HSE06 predicts that a 2D sheet of Ge₄S₄Te₃Se (remark: doubtful: this k-mesh is coarse for a metal) has a work function of 4.7 eV. r2SCAN gives a 2D sheet of ordered SnSe₀.₅Te₁.₅ (on the lattice of W2SeTe3) (remark: doubtful) a work function of 5.2 eV. PBEsol predicts that a 2D sheet of germanium (Ge) (remark: doubtful) has a work function of 4.5 eV. PBE predicts that a 2D sheet of TiZrNTe₂ (+0.75% biaxial strain in its plane) (remark: doubtful) has a work function of 4.4 eV. PBEsol gives a 2D sheet of TiVO₄ a work function of 6.3 eV. PBE gives a 2D sheet of CoPd₅Br₂ (on the lattice of CoPd5I2) a work function of 5.2 eV. vdW-DF-cx predicts that a sheet of ZrSnS2Se2 has a work function of 6.0 eV. PBEsol gives a 2D sheet of ordered GeS₁.₂₅Se₀.₇₅ (remark: doubtful) a work function of 5.6 eV.